* CuScSnS3 in Cmc21: r2SCAN+rVV10 density 4.50 g/cc, signed distance to the hull of all other phases (positive above) 29 meV per atom, cohesive energy E<sub>c</sub> 4.66 eV/atom
* Rb2Ag2SnSe4 in C222: r2SCAN+rVV10 density 5.00 g/cc, signed distance to the hull of all other phases (positive above) 68 meV per atom, cohesive energy E<sub>c</sub> 3.18 eV/atom
* Nb<sub>5</sub>Ge<sub>4</sub> in No. 62: r²SCAN density 8.32 g/cc, signed distance to the hull of all other phases (positive above) 49 meV per atom, cohesive energy E<sub>c</sub> 5.75 eV/atom, electronic density of states at the Fermi level N(E<sub>F</sub>) 0.57 per eV per atom
* BaPd<sub>2</sub>Ge in No. 62: r²SCAN density 8.10 g/cc, signed distance to the hull of all other phases (positive above) 74 meV per atom, cohesive energy E<sub>c</sub> 4.19 eV/atom, electronic density of states at the Fermi level N(E<sub>F</sub>) 0.45 per eV per atom
* Fe<sub>3</sub>Ga<sub>4</sub>Si in No. 2: r²SCAN density 7.27 g/cc, signed distance to the hull of all other phases (positive above) 128 meV per atom, cohesive energy E<sub>c</sub> 3.77 eV/atom, electronic density of states at the Fermi level N(E<sub>F</sub>) 0.39 per eV per atom
* Sc2AuAl3 in Pmm2: r2SCAN+rVV10 density 5.58 g/cc, signed distance to the hull of all other phases (positive above) 44 meV per atom, cohesive energy E<sub>c</sub> 4.54 eV/atom, electronic density of states at the Fermi level N(E<sub>F</sub>) 0.56 per eV per atom
* Ca16BiAl23O52 in I-4: r²SCAN density 2.80 g/cc, signed distance to the hull of all other phases (positive above) 58 meV per atom, cohesive energy E<sub>c</sub> 6.10 eV/atom
* LaSnBi in No. 129: r2SCAN+rVV10 density 8.24 g/cc, signed distance to the hull of all other phases (positive above) 126 meV per atom, cohesive energy E<sub>c</sub> 4.16 eV/atom, electronic density of states at the Fermi level N(E<sub>F</sub>) 0.57 per eV per atom